[TASK] H interstitial near the amorphous HfO₂/amorphous In₃GaZn₂O₈ interface, 0.1 Å from interface 2 in a-HfO₂, bonded to 1 O for q = +1 and to 1 Hf + 1 In for q = -1 (remark: one site in one model; shallow levels aren't counted): stable charge across the gap of amorphous In3GaZn2O8 = 1 e
[r2SCAN] H interstitial near the amorphous Al₂O₃/amorphous InGaZnO₄ interface, z = 1.7 Å into a-InGaZnO₄ (z = 0 at interface 1), nearest bonded atoms 1 O at q = +1 and 2 In at q = -1, εF = ε_VBM of a-InGaZnO₄, μ set by molecular H₂ (remark: one site in one model; not checked against measurements): formation energy (charge +1) = -2.25 eV
[rev-vdW-DF2//r2SCAN+rVV10] amorphous SiO₂ surface bearing 4.1 OH groups per nm², reaction O-H* + ZrCl4 → O-ZrCl3* + HCl, 1.45 nm² surface unit cell (remark: not checked against measurements; one patch of a glass that a learned potential made; the slab has a lower form): reaction energy (from the separated reactants to the adsorbed products) = -0.81 eV, reaction energy (from the separated reactants to the separated products) = -0.41 eV, desorption energy of the gaseous product = 0.40 eV
[HSE06] O-site Cl dopant in amorphous InGaZnO (In/Ga/Zn = 1/2/1), on a threefold-coordinated O site with Ga (1.84, 1.87 Å) and Zn (2.33 Å) neighbors in the pristine host (remark: a learned potential made the glass; not checked against measurements; one site in one model): transition level below conduction band (+1/-1) = -0.84 eV
[HSE06] rutile TiO₂ [No. 136], Li_Ti center (remark: this charge state isn't settled): distance from the Li atom to its nearest neighbour, O (charge +1) = 1.85 Å, displacement of the Li atom from the lattice site (charge +1) = 0.30 Å, distance from the Li atom to its nearest neighbour, O (charge 0) = 1.84 Å, displacement of the Li atom from the lattice site (charge 0) = 0.39 Å, distance from the Li atom to its nearest neighbour, O (charge -3) = 2.08 Å, displacement of the Li atom from the lattice site (charge -3) = 0.00 Å
[r2SCAN+rVV10] bare Rh(111), surface Rh atom (bonded to H and 9 Rh; level with the adsorbate-free surface's top heavy atom; one of 6 alike) beside reacted SiH3(NMe2) (split into C2H6NSi (on Rh) and 3 × H (on Rh)), coverage 1.01 per nm² (remark: other products may be lower): bond length Rh-H = 1.88 Å, shortest bond length Rh-Rh = 2.61 Å, longest bond length Rh-Rh = 2.73 Å
[r2SCAN] SiO₂ on strained Si₀.₅Ge₀.₅(001), lattice-matched in-plane to Si, Si dangling bond (backed by two Si and one Ge, a model of the Pb1 centre) near the interface, 1.0 Å into the Si0.5Ge0.5 from interface 1, total charge 0, reaction: Si-H → bare Si + H in a nearby bond (remark: one path at one site in one model; only H's modes are counted; the same calculation in HSE06 missed its lab check): zero-point correction to the forward barrier (with hydrogen) = -0.064 eV, zero-point correction to the forward barrier (with deuterium) = -0.045 eV, zero-point correction to the reverse barrier (with hydrogen) = -0.063 eV, zero-point correction to the reverse barrier (with deuterium) = -0.044 eV, zero-point correction to the reaction energy (with hydrogen) = -0.001 eV, zero-point correction to the reaction energy (with deuterium) = -0.001 eV
[ωB97M-V/SMD//B3LYP-D4 with 12 explicit outer waters] ligand substitution [Fe(H₂O)₆]²⁺ + C₂H₂N₃⁻ ⇄ [Fe(C₂H₂N₃)(H₂O)₅]⁺ + H₂O in aqueous medium, ligand, in any protonation state: 1,2,4-triazole (remark: this method missed its lab check; the method's mean absolute error on like measurements is 1.8 log units): log10 of the binding constant at 25 °C = 4.8, standard Gibbs energy of reaction at 25 °C = -27.5 kJ/mol
[ωB97X-D3(BJ)] gaseous Te(OH)2⁺, doublet, cation of: dihydroxotellurium: shortest Te-O distance (center to ligand) = 1.864 Å, longest Te-O distance (center to ligand) = 1.881 Å, O-Te-O angle = 94 degrees
[r2SCAN+rVV10] Ru(0001), with a full layer of H in fcc hollows, reaction HfCp(NMe2)3 → Hf(NMe2)3* + C5H5* (HfCp(NMe2)3 = (cyclopentadienyl)tris(dimethylamido)hafnium), 1.01 nm² cell (remark: not checked against measurements): reaction energy (from the separated reactants to the adsorbed products, with the surface annealed) = -0.13 eV
[DD-RSH-CAM] Pb2ZrTiO6 [R3m], Cu on Pb's site, on the 3a site with 9 O neighbours at a mean 2.77 Å (remark: this charge state isn't settled): distance from the Cu atom to its nearest neighbour, O (charge +1) = 1.85 Å, displacement of the Cu atom from the lattice site (charge +1) = 1.51 Å, distance from the Cu atom to its nearest neighbour, O (charge 0) = 1.95 Å, displacement of the Cu atom from the lattice site (charge 0) = 1.41 Å, distance from the Cu atom to its nearest neighbour, O (charge -3) = 2.15 Å, displacement of the Cu atom from the lattice site (charge -3) = 1.14 Å
[HSE06 on r2SCAN+rVV10 geometries] Zn-doped brookite TiO₂ (1 Zn on Ti sites and 1 oxygen vacancy per 16 f.u.), stress-free, lowest-energy arrangement identified (remark: the same calculation in r2SCAN+rVV10 missed its lab check; these methods wrongly put other TiO2 phases below rutile; the brookite cell's phonons weren't tested): energy relative to the rutile phase = -31.8 meV per formula unit
[PBEsol + Boltzmann transport] fcc Cu(100) with one adsorbed O atom per cell, 102 Å² surface cell (remark: the same calculation in r2SCAN missed its lab check): diffuseness 1 - p of electron scattering (share of drift momentum lost, 0 if specular) = 0.371, added resistivity times thickness per surface of a thick film = 4.25 μΩ cm nm, diffuse-scattering cross-section per defect = 37.3 Å², rise in resistivity times thickness over the clean surface's, scaled to one defect per nm² = 4.28 μΩ cm nm
[r2SCAN] amorphous In-Zn oxide (In:Zn = 1:1), O atom (bonded to 2 In and 3 Zn; 3.60 Å from the defect) at interstitial H (charge -1; as a hydroxyl; nearest metals Zn at 2.0 Å, In at 2.4 Å, In at 2.7 Å, In at 2.7 Å and In at 3.0 Å) (remark: such values missed their lab check; a learned potential made the glass; metals trap two of the electrons, and in HSE06 such forms are almost never as stable as charge +1): quadrupole coupling C_Q of ¹⁷O = 3.11 MHz, field-gradient asymmetry η = 0.37
[r2SCAN + T-matrix and Boltzmann transport] diamond cubic Si, Br_Si center, charge state +1, free-carrier scattering neglected, defect concentration 1 × 10²⁰ cm⁻³, T = 300 K, RTA (remark: this method missed its lab check on dopants that give free carriers; rough, as its electronic state depends on the k-points): phonon frequency (below which 50% of the heat is carried) = 1.5 THz, phonon mean free path (below which 50% of the heat is carried) = 860 nm
[r2SCAN] low-density amorphous InGaZnO₄ (5.24 g/cm³), In atom (bonded to 6 O; 3.47 Å from the defect) at an O vacancy holding one H (charge +1; as H on metal; the missing O was bonded to 1 Ga and 2 Zn; nearest metals Ga at 1.9 Å, Zn at 2.1 Å, Zn at 2.2 Å, Zn at 3.0 Å and Ga at 3.0 Å) (remark: such values missed their lab check, which had only other elements; a learned potential made the glass; includes a lasting rearrangement of the glass): quadrupole coupling C_Q of ¹¹⁵In = 300 MHz, field-gradient asymmetry η = 0.62